{"formula": "BeZn3S4", "sg": "I-42m", "case": "temperature: 600, bands: hse06, carriers: electrons, doping: 19", "xc": "AMSET without the carriers' screening of phonons (r2SCAN's bands fitted to HSE06's, with spin-orbit coupling)", "AMSET thermopower at n = 10¹⁹ cm⁻³ and T = 600 K [μV K⁻¹]": -229, "n-type PF_max at 600 K calculated with AMSET [μW/(cm K²)]": 10.5, "maximum n-type power factor along the best axis at 600 K (AMSET) [μW/(cm K²)]": 11.9, "thermoelectric power factor (PF) anisotropy ratio, best/worst axis, with electron doping optimised for the best axis (AMSET, T = 600 K)": 1.1, "ZT at optimal n-type doping (T = 600 K, assumed κ_L)": 0.25}
{"formula": "GaBeCuSe3", "sg": "C2221", "case": "temperature: 600, bands: hse06, carriers: electrons, doping: 19", "xc": "AMSET without the carriers' screening of phonons (r2SCAN's bands fitted to HSE06's, with spin-orbit coupling)", "AMSET thermopower at n = 10¹⁹ cm⁻³ and T = 600 K [μV K⁻¹]": -181, "n-type PF_max at 600 K calculated with AMSET [μW/(cm K²)]": 5.5, "maximum n-type power factor along the best axis at 600 K (AMSET) [μW/(cm K²)]": 6.7, "thermoelectric power factor (PF) anisotropy ratio, best/worst axis, with electron doping optimised for the best axis (AMSET, T = 600 K)": 1.7, "ZT at optimal n-type doping (T = 600 K, assumed κ_L)": 0.28}
{"formula": "Rb2Te3", "sg": "Pnma", "case": "temperature: 600, bands: hse06, carriers: electrons, doping: 19", "xc": "AMSET without the carriers' screening of phonons (r2SCAN's bands fitted to HSE06's, with spin-orbit coupling)", "AMSET thermopower at n = 10¹⁹ cm⁻³ and T = 600 K [μV K⁻¹]": -442, "n-type PF_max at 600 K calculated with AMSET [μW/(cm K²)]": 10.0, "maximum n-type power factor along the best axis at 600 K (AMSET) [μW/(cm K²)]": 25.3, "thermoelectric power factor (PF) anisotropy ratio, best/worst axis, with electron doping optimised for the best axis (AMSET, T = 600 K)": 410.3, "ZT at optimal n-type doping (T = 600 K, assumed κ_L)": 0.46}
{"formula": "GaZnAgTe3", "sg": "Cm", "xc": "AMSET without the carriers' screening of phonons (r2SCAN's bands fitted to HSE06's, with spin-orbit coupling)", "AMSET thermopower at n = 10¹⁹ cm⁻³ and T = 600 K [μV K⁻¹]": -215, "Fröhlich scattering rate for electrons in the pristine material at 600 K [per ps]": 37.3, "Fröhlich scattering fraction for electrons in the impurity-free crystal at 600 K [%]": 87}
{"formula": "GaMgAgTe3", "sg": "Cm", "xc": "AMSET without the carriers' screening of phonons (r2SCAN's bands fitted to HSE06's, with spin-orbit coupling)", "AMSET thermopower at n = 10¹⁹ cm⁻³ and T = 600 K [μV K⁻¹]": -273, "Fröhlich scattering rate for electrons in the pristine material at 600 K [per ps]": 61.9, "Fröhlich scattering fraction for electrons in the impurity-free crystal at 600 K [%]": 86}
{"formula": "Cd2Ge2AsP3", "sg": "C2", "xc": "AMSET without the carriers' screening of phonons (r2SCAN's bands fitted to HSE06's, with spin-orbit coupling)", "AMSET thermopower at n = 10¹⁹ cm⁻³ and T = 600 K [μV K⁻¹]": -129, "Fröhlich scattering rate for electrons in the pristine material at 600 K [per ps]": 14.0, "Fröhlich scattering fraction for electrons in the impurity-free crystal at 600 K [%]": 90, "n-type electrical conductivity from AMSET at a carrier density of 10¹⁹ cm⁻³ and T = 600 K [S/cm]": 692}
{"formula": "stannite ZnCu2SiTe4", "xc": "AMSET without the carriers' screening of phonons (r2SCAN's bands fitted to HSE06's, with spin-orbit coupling)", "AMSET thermopower at n = 10¹⁹ cm⁻³ and T = 600 K [μV K⁻¹]": -279, "Fröhlich scattering rate for electrons in the pristine material at 600 K [per ps]": 24.4, "Fröhlich scattering fraction for electrons in the impurity-free crystal at 600 K [%]": 80}
{"formula": "HfSnO4", "sg": "P2/c", "case": "temperature: 600, bands: hse06, carriers: electrons, doping: 19", "xc": "AMSET without the carriers' screening of phonons (r2SCAN's bands fitted to HSE06's, with spin-orbit coupling)", "AMSET thermopower at n = 10¹⁹ cm⁻³ and T = 600 K [μV K⁻¹]": -255, "n-type PF_max at 600 K calculated with AMSET [μW/(cm K²)]": 1.9, "maximum n-type power factor along the best axis at 600 K (AMSET) [μW/(cm K²)]": 2.8, "thermoelectric power factor (PF) anisotropy ratio, best/worst axis, with electron doping optimised for the best axis (AMSET, T = 600 K)": 8.3, "ZT at optimal n-type doping (T = 600 K, assumed κ_L)": 0.10}
{"formula": "HgCu2SiTe3S", "sg": "Cm", "xc": "AMSET without the carriers' screening of phonons (r2SCAN's bands fitted to HSE06's, with spin-orbit coupling)", "AMSET thermopower at n = 10¹⁹ cm⁻³ and T = 600 K [μV K⁻¹]": -240, "Fröhlich scattering rate for electrons in the pristine material at 600 K [per ps]": 58.5, "Fröhlich scattering fraction for electrons in the impurity-free crystal at 600 K [%]": 90, "n-type electrical conductivity from AMSET at a carrier density of 10¹⁹ cm⁻³ and T = 600 K [S/cm]": 165}
{"formula": "CdMg2S3", "sg": "Cmc21", "case": "temperature: 600, bands: hse06, carriers: electrons, doping: 19", "xc": "AMSET without the carriers' screening of phonons (r2SCAN's bands fitted to HSE06's, with spin-orbit coupling)", "AMSET thermopower at n = 10¹⁹ cm⁻³ and T = 600 K [μV K⁻¹]": -217, "n-type PF_max at 600 K calculated with AMSET [μW/(cm K²)]": 2.8, "maximum n-type power factor along the best axis at 600 K (AMSET) [μW/(cm K²)]": 2.9, "thermoelectric power factor (PF) anisotropy ratio, best/worst axis, with electron doping optimised for the best axis (AMSET, T = 600 K)": 1.1, "ZT at optimal n-type doping (T = 600 K, assumed κ_L)": 0.14}
{"formula": "alpha-BiB3O6", "sg": "C2", "xc": "AMSET without the carriers' screening of phonons (r2SCAN's bands fitted to HSE06's, with spin-orbit coupling)", "AMSET thermopower at n = 10¹⁹ cm⁻³ and T = 600 K [μV K⁻¹]": -424, "Fröhlich scattering rate for electrons in the pristine material at 600 K [per ps]": 646.3, "Fröhlich scattering fraction for electrons in the impurity-free crystal at 600 K [%]": 70}
{"formula": "MgAg2SiTe4", "sg": "I-4", "xc": "AMSET without the carriers' screening of phonons (r2SCAN's bands fitted to HSE06's, with spin-orbit coupling)", "AMSET thermopower at n = 10¹⁹ cm⁻³ and T = 600 K [μV K⁻¹]": -315, "Fröhlich scattering rate for electrons in the pristine material at 600 K [per ps]": 61.5}
{"formula": "Cd2MgSe3", "sg": "Cmc21", "case": "temperature: 600, bands: hse06, carriers: electrons, doping: 19", "xc": "AMSET without the carriers' screening of phonons (r2SCAN's bands fitted to HSE06's, with spin-orbit coupling)", "AMSET thermopower at n = 10¹⁹ cm⁻³ and T = 600 K [μV K⁻¹]": -171, "n-type PF_max at 600 K calculated with AMSET [μW/(cm K²)]": 3.4, "maximum n-type power factor along the best axis at 600 K (AMSET) [μW/(cm K²)]": 3.6, "thermoelectric power factor (PF) anisotropy ratio, best/worst axis, with electron doping optimised for the best axis (AMSET, T = 600 K)": 1.1, "ZT at optimal n-type doping (T = 600 K, assumed κ_L)": 0.18}
{"formula": "SnGeTe2", "sg": "R3m", "xc": "AMSET without the carriers' screening of phonons (r2SCAN's bands fitted to HSE06's, with spin-orbit coupling)", "AMSET thermopower at n = 10¹⁹ cm⁻³ and T = 600 K [μV K⁻¹]": -305, "Fröhlich scattering rate for electrons in the pristine material at 600 K [per ps]": 30.8, "Fröhlich scattering fraction for electrons in the impurity-free crystal at 600 K [%]": 78, "n-type electrical conductivity from AMSET at a carrier density of 10¹⁹ cm⁻³ and T = 600 K [S/cm]": 337}
{"formula": "SnMgAsP", "sg": "Cc", "case": "temperature: 600, bands: hse06, carriers: electrons, doping: 19", "xc": "AMSET without the carriers' screening of phonons (r2SCAN's bands fitted to HSE06's, with spin-orbit coupling)", "AMSET thermopower at n = 10¹⁹ cm⁻³ and T = 600 K [μV K⁻¹]": -153, "n-type PF_max at 600 K calculated with AMSET [μW/(cm K²)]": 8.1, "maximum n-type power factor along the best axis at 600 K (AMSET) [μW/(cm K²)]": 9.8, "thermoelectric power factor (PF) anisotropy ratio, best/worst axis, with electron doping optimised for the best axis (AMSET, T = 600 K)": 1.6, "ZT at optimal n-type doping (T = 600 K, assumed κ_L)": 0.37}
{"formula": "chalcopyrite CuGaS2", "sg": "I-42d", "case": "temperature: 600, bands: hse06, carriers: electrons, doping: 19", "xc": "AMSET without the carriers' screening of phonons (r2SCAN's bands fitted to HSE06's, with spin-orbit coupling)", "AMSET thermopower at n = 10¹⁹ cm⁻³ and T = 600 K [μV K⁻¹]": -192, "n-type PF_max at 600 K calculated with AMSET [μW/(cm K²)]": 6.2, "maximum n-type power factor along the best axis at 600 K (AMSET) [μW/(cm K²)]": 6.2, "thermoelectric power factor (PF) anisotropy ratio, best/worst axis, with electron doping optimised for the best axis (AMSET, T = 600 K)": 1.0, "ZT at optimal n-type doping (T = 600 K, assumed κ_L)": 0.30}
{"formula": "β-NaFeO2-type CdGeN2", "xc": "AMSET without the carriers' screening of phonons (r2SCAN's bands fitted to HSE06's, with spin-orbit coupling)", "AMSET thermopower at n = 10¹⁹ cm⁻³ and T = 600 K [μV K⁻¹]": -166, "second-best-axis μ_n at 600 K computed with AMSET [cm²/(V s)]": 136, "Fröhlich scattering rate for electrons in the pristine material at 600 K [per ps]": 60.1, "Fröhlich scattering fraction for electrons in the impurity-free crystal at 600 K [%]": 93, "thermoelectric power factor (PF) anisotropy ratio, best/worst axis, with electron doping optimised for the best axis (AMSET, T = 600 K)": 1.1, "maximum n-type power factor along the best axis at 600 K (AMSET) [μW/(cm K²)]": 3.9}
{"formula": "Cu2SiTe3", "sg": "Cc", "xc": "AMSET without the carriers' screening of phonons (r2SCAN's bands fitted to HSE06's, with spin-orbit coupling)", "AMSET thermopower at n = 10¹⁹ cm⁻³ and T = 600 K [μV K⁻¹]": -323, "Fröhlich scattering rate for electrons in the pristine material at 600 K [per ps]": 16.8, "Fröhlich scattering fraction for electrons in the impurity-free crystal at 600 K [%]": 58, "n-type electrical conductivity from AMSET at a carrier density of 10¹⁹ cm⁻³ and T = 600 K [S/cm]": 114}
{"formula": "Zn2Ge2AsP3", "sg": "C2", "xc": "AMSET without the carriers' screening of phonons (r2SCAN's bands fitted to HSE06's, with spin-orbit coupling)", "AMSET thermopower at n = 10¹⁹ cm⁻³ and T = 600 K [μV K⁻¹]": -421, "Fröhlich scattering rate for electrons in the pristine material at 600 K [per ps]": 20.0}
{"formula": "CdMgTe2", "sg": "I-42d", "case": "temperature: 600, bands: hse06, carriers: electrons, doping: 19", "xc": "AMSET without the carriers' screening of phonons (r2SCAN's bands fitted to HSE06's, with spin-orbit coupling)", "AMSET thermopower at n = 10¹⁹ cm⁻³ and T = 600 K [μV K⁻¹]": -168, "n-type PF_max at 600 K calculated with AMSET [μW/(cm K²)]": 3.7, "maximum n-type power factor along the best axis at 600 K (AMSET) [μW/(cm K²)]": 3.7, "thermoelectric power factor (PF) anisotropy ratio, best/worst axis, with electron doping optimised for the best axis (AMSET, T = 600 K)": 1.1, "ZT at optimal n-type doping (T = 600 K, assumed κ_L)": 0.19}
{"formula": "PtK2S2", "sg": "Immm", "case": "temperature: 600, bands: hse06, carriers: electrons, doping: 19", "xc": "AMSET without the carriers' screening of phonons (r2SCAN's bands fitted to HSE06's, with spin-orbit coupling)", "AMSET thermopower at n = 10¹⁹ cm⁻³ and T = 600 K [μV K⁻¹]": -504, "n-type PF_max at 600 K calculated with AMSET [μW/(cm K²)]": 12.2, "maximum n-type power factor along the best axis at 600 K (AMSET) [μW/(cm K²)]": 25.1, "thermoelectric power factor (PF) anisotropy ratio, best/worst axis, with electron doping optimised for the best axis (AMSET, T = 600 K)": 832.2, "ZT at optimal n-type doping (T = 600 K, assumed κ_L)": 0.55}
{"formula": "CuNaSe2", "sg": "P21/c", "case": "temperature: 600, bands: hse06, carriers: electrons, doping: 19", "xc": "AMSET without the carriers' screening of phonons (r2SCAN's bands fitted to HSE06's, with spin-orbit coupling)", "AMSET thermopower at n = 10¹⁹ cm⁻³ and T = 600 K [μV K⁻¹]": -352, "n-type PF_max at 600 K calculated with AMSET [μW/(cm K²)]": 9.8, "maximum n-type power factor along the best axis at 600 K (AMSET) [μW/(cm K²)]": 16.1, "thermoelectric power factor (PF) anisotropy ratio, best/worst axis, with electron doping optimised for the best axis (AMSET, T = 600 K)": 2.7, "ZT at optimal n-type doping (T = 600 K, assumed κ_L)": 0.41}
{"formula": "Ga2SiTe", "sg": "I-42d", "xc": "AMSET without the carriers' screening of phonons (r2SCAN's bands fitted to HSE06's, with spin-orbit coupling)", "AMSET thermopower at n = 10¹⁹ cm⁻³ and T = 600 K [μV K⁻¹]": -429, "Fröhlich scattering rate for electrons in the pristine material at 600 K [per ps]": 31.2, "Fröhlich scattering fraction for electrons in the impurity-free crystal at 600 K [%]": 73, "n-type electrical conductivity from AMSET at a carrier density of 10¹⁹ cm⁻³ and T = 600 K [S/cm]": 169}
{"formula": "CdAg2SiTe4", "sg": "I-4", "xc": "AMSET without the carriers' screening of phonons (r2SCAN's bands fitted to HSE06's, with spin-orbit coupling)", "AMSET thermopower at n = 10¹⁹ cm⁻³ and T = 600 K [μV K⁻¹]": -166, "Fröhlich scattering rate for electrons in the pristine material at 600 K [per ps]": 37.8}